Calculated properties

We ran BLYP on RbOs2O6 (Fd-3m, cubic) and found that its Os spin moment is 0.00 μB.

We ran r2SCAN+D3 on hexagonal Laves phase YOs2 and found that its Os spin moment is 0.00 μB.

When OsO2 (P42/mnm) is calculated with RPBE, the Os spin moment is 0.00 μB.